| formula | system | functional | remark | result |
|---|---|---|---|---|
| hydroxylated α-Al2O3(0001), with 5.1 terminal OH and 5.1 bridging OH per nm² | band of the bend of OH bonded to three Al (mixed with the antisymmetric Al-O stretch of OH bonded to three Al; the lower in wavenumber of 2 such; 7 modes per cell), 1.4 nm² cell | r2SCAN+rVV10 | - | proportion of the band due to the named motion 76 % |
| CH$_3$F adsorbed on the clean m-ZrO$_2$($\bar{1}$11) surface | coverage 0.75 per nm², intact | rev-vdW-DF2//r2SCAN+rVV10 | not checked against measurements | ΔE$_{ads}$ (negative means binding) -0.61 eV |